Simulation summary

r²SCANh predicts that NaLiO2 (P63/mmc) has an ε_s of 5.7.
phonons at Γ and the response to a field (r²SCAN+rVV10) predicts that Sc2GeTe4 (R-3m) (temperature: 600, bands: hse06, carriers: holes, doping: 19) has a total (electronic + ionic) dielectric constant passed to AMSET of 60.8 and an effective polar-mode energy E_po of 20 meV.
DFT-PBEsol predicts that C14 Ta2Ni3Si has a mean atomic volume of 12.6 Å^3/atom.
DFT (r2SCAN) gives BaGa(BO3)F2(0001) (P63/m) a surface energy σ of 0.62 J/m².